C2 N4 Si1 (Pn-3m, cubic), Ni_C, 1 out of 16 by r²SCAN => substitution energy 4.21 eV
CsCl-type PdAl, Bi_Pd, 1 out of 16 by r²SCAN (remark: doubtful) => substitution energy 4.42 eV
Pd1 Ta1 (P4/nmm, tetragonal), As_Ta, 1 out of 16 by optB86b-vdW (remark: doubtful: it includes the strain energy of another functional's geometry) => substitution energy 0.44 eV
Ga5 Mo1 (C2/c, monoclinic), Sn_Ga (10-fold site), 1 out of 30 by HSE06 (remark: doubtful: it includes the strain energy of another functional's geometry) => substitution energy 1.18 eV
Al1 Ir7 (Fm-3m, cubic), Sn_Al, 1 out of 4 by PBEsol+SOC => substitution energy 1.89 eV
Bi3 Se4 (R-3m, rhombohedral), Ca_Bi (site 2 of 2), 1 out of 12 by HSE06+D3(BJ) => substitution energy -3.95 eV
hcp Al (P63/mmc), Pt substituting for Al, 1 in 36 by PBEsol => substitution energy -1.66 eV
Bi1 Mg2 O6 Sc1 (R3, rhombohedral), Sb_Bi, 1 out of 4 by optB86b-vdW (remark: doubtful: it includes the strain energy of another functional's geometry) => substitution energy -2.30 eV
A15 V3Ir, Zn_Ir, 1 out of 8 by HSE06 (remark: doubtful: it includes the strain energy of another functional's geometry) => substitution energy 2.93 eV
chalcopyrite CuBSe2 (I-42d, tetragonal), Ge_Cu, 1 out of 10 by GAM (remark: doubtful: it includes the strain energy of another functional's geometry) => substitution energy 2.54 eV
ordered K0.5Li0.5CuBr2 (I222, orthorhombic), Zn_Li, 1 out of 4 by MACE-MPA-0 (machine-learned potential) (remark: doubtful: it relaxed to a cell whose proportions differ from the given one's by over 8%) => substitution energy 1.99 eV
LiNbO3-type zinc metatitanate, In_Ti, 1 out of 14 by r²SCAN => substitution energy 6.76 eV
Heusler Co2MnGa (Fm-3m, cubic), Zn_Mn, 1 out of 8 by rVV10 (remark: doubtful: it includes the strain energy of another functional's geometry) => substitution energy 0.66 eV
La5Si3O (P63/mcm), Cl substituting for O, 1 in 4 by HSE06 => substitution energy 2.22 eV
chalcopyrite MgSiAs2 (I-42d), Se substituting for Si, 1 in 8 by r²SCAN+rVV10 (remark: doubtful: it includes the strain energy of another functional's geometry) => substitution energy 2.25 eV
hexagonal hafnium diboride, Pd_Hf, 1 out of 8 by HSE06 (remark: doubtful: it includes the strain energy of another functional's geometry) => substitution energy 5.03 eV
CaMo2Ge2C (P4/mmm), B substituting for C, 1 in 4 by r²SCAN => substitution energy -0.03 eV
Ag13 In3 (Amm2, orthorhombic), Hg_In (next to 11 Ag and 1 In), 1 out of 6 by HSE06 => substitution energy 0.25 eV
Mg2ScTi3S8 (R-3m), As substituting for S (next to 1 Mg and 3 Ti), 1 in 16 by r²SCAN => substitution energy 1.67 eV
As3 Y5 (P-31m, trigonal), Si_As, 1 out of 18 by AM05 (remark: doubtful: it includes the strain energy of another functional's geometry) => substitution energy 1.07 eV
Bi1 Sc5 Si2 (Fmmm, orthorhombic), Zn_Si, 1 out of 8 by rev-vdW-DF2 (remark: doubtful: it includes the strain energy of another functional's geometry) => substitution energy 1.13 eV
Ag3NO3Se (R3c), Sn substituting for Se, 1 in 4 by WC (remark: doubtful: it includes the strain energy of another functional's geometry) => substitution energy -1.89 eV
C4 Nb4 Ti1 (I4/m, tetragonal), Si_C, 1 out of 16 by PBEsol => substitution energy 3.08 eV
S2 Sc6 Se3 Si1 (C2/m, monoclinic), Ti_Sc (site 2 of 2), 1 out of 18 by MACE-MPA-0 (machine-learned potential) => substitution energy 1.20 eV